Computed values

## LaMgSi (I4$_1$md)
DFT (PBEsol) results
elastic tensor component C$_{33}$: 119.7 GPa
elastic tensor component C$_{44}$: 37.60 GPa
Poisson's ratio ν$_H$ in the Hill approximation: 0.247
longitudinal sound speed in the polycrystalline material: 5.090 km s⁻¹
polycrystalline shear wave velocity: 2.950 km s⁻¹
Debye temperature derived from elastic moduli: 334.8 K

## CoPb$_2$ (I4/mcm)
r2SCAN meta-GGA results
elastic tensor component C$_{33}$: 142.7 GPa
elastic tensor component C$_{44}$: 19.09 GPa
Poisson's ratio ν$_H$ in the Hill approximation: 0.332
longitudinal sound speed in the polycrystalline material: 3.157 km s⁻¹
polycrystalline shear wave velocity: 1.584 km s⁻¹
Debye temperature derived from elastic moduli: 192.8 K

## Zr$_2$PtSi$_2$ (P4/mbm)
DFT (PBEsol) results
elastic tensor component C$_{33}$: 236.2 GPa
elastic tensor component C$_{44}$: 121.7 GPa
Poisson's ratio ν$_H$ in the Hill approximation: 0.274
longitudinal sound speed in the polycrystalline material: 5.905 km s⁻¹
polycrystalline shear wave velocity: 3.294 km s⁻¹
Debye temperature derived from elastic moduli: 428.8 K

## In$_2$Te$_5$ (I4/m)
DFT (PBEsol) results
elastic tensor component C$_{33}$: 53.88 GPa
elastic tensor component C$_{44}$: 12.15 GPa
Γ-point frequency of the computational cell's topmost phonon branch: 187.3 1/cm
Poisson's ratio ν$_H$ in the Hill approximation: 0.192
longitudinal sound speed in the polycrystalline material: 2.541 km s⁻¹
polycrystalline shear wave velocity: 1.569 km s⁻¹